{"compound": "monoclinic ordered Mg0.2Cd0.4Zn0.4S(010) slab", "space_group": "Cm", "system": "7.9 Å thick layer", "method": "r²SCAN+D4", "CBM depth below vacuum [eV]": 3.64}
{"compound": "monoclinic ordered Cd0.25Zn0.75Te(010) slab", "space_group": "Cm", "system": "6.5 Å thick layer", "method": "HISS+SOC", "CBM depth below vacuum [eV]": 3.35}
{"compound": "Pb3SnSSe3", "space_group": "Cm", "system": "(010) surface, 4.2 Å film", "method": "HSE06", "CBM depth below vacuum [eV]": 3.05}
{"compound": "monoclinic ordered WSe0.5Te1.5", "space_group": "P2/m", "system": "two-dimensional (2D) nanosheet, 4 ML", "method": "r2SCAN", "CBM depth below vacuum [eV]": 3.61}
{"compound": "tetragonal AgCu2PSe4(100) slab", "space_group": "I-42m", "system": "14.3 Å thick layer", "method": "MS0", "CBM depth below vacuum [eV]": 4.27}
{"compound": "laurionite-type BaHOCl(010) slab", "system": "11.9 Å thick layer", "method": "r2SCAN", "CBM depth below vacuum [eV]": 0.69}
{"compound": "rhombohedral ordered Mg0.25Cd0.25Zn0.5Te(11-20) slab", "space_group": "R3m", "system": "4.4 Å thick layer", "method": "r2SCAN", "CBM depth below vacuum [eV]": 2.94}
{"compound": "monoclinic ordered Mg0.5Cd0.25Zn0.25S(010) slab", "space_group": "Cm", "system": "6.0 Å thick layer", "method": "PBEsol", "CBM depth below vacuum [eV]": 3.46}
{"compound": "triclinic KBr3 (potassium tribromide)", "space_group": "P-1", "system": "(001)-oriented surface, 21.0 Å thick layer", "method": "WC", "CBM depth below vacuum [eV]": 4.36}
{"compound": "tetragonal Sr2HfSnO6(100) slab", "space_group": "I4/m", "system": "5.7 Å thick layer", "method": "r2SCAN", "CBM depth below vacuum [eV]": 2.09}
{"compound": "orthorhombic ordered Mg0.4Cd0.6S0.2Te0.8(100) slab", "space_group": "Imm2", "system": "4.5 Å thick layer", "method": "PBEsol", "CBM depth below vacuum [eV]": 3.33}
{"compound": "monoclinic BaLaCuS3(010) slab", "space_group": "P2_1/m", "system": "8.1 Å thick layer", "method": "r2SCAN", "CBM depth below vacuum [eV]": 2.44}